Computed values

Nb2ZrIn2S6 [R32, rhombohedral] by r2SCAN+rVV10 => quadrupole coupling size (Zr) 7.33 MHz, highest NQR line (Zr) 2.20 MHz, field gradient Vzz (Nb) -5.09 ×10²¹ V/m², field gradient's asymmetry (Nb) 0.00, quadrupole coupling size (Nb) 39.4 MHz, highest NQR line (Nb) 6.56 MHz
V2CrNa2Se6 [C2/m, monoclinic] by r²SCAN => mean Bader charge (Na) 0.86 e, mean Bader charge (Cr) 1.24 e, mean Bader charge (V) 1.43 e, mean Bader charge (Se) -0.97 e
MnMgY2O6 [C2/m, monoclinic] by r2SCAN+U => electrons per atom (filled shells, Y 4d) 1.2, band centre from the valence band top (filled shells, Y 4d) -2.58 eV, electrons per atom (filled shells, Mn 3d) 4.8, band centre from the valence band top (filled shells, Mn 3d) -3.56 eV, electrons per atom (filled shells, O 2p) 5.0, band centre from the valence band top (filled shells, O 2p) -2.11 eV
In2Co2La7 [Cmmm, orthorhombic] by r²SCAN => mean Bader charge (La) 0.93 e, mean Bader charge (Co) -1.78 e, mean Bader charge (In) -1.46 e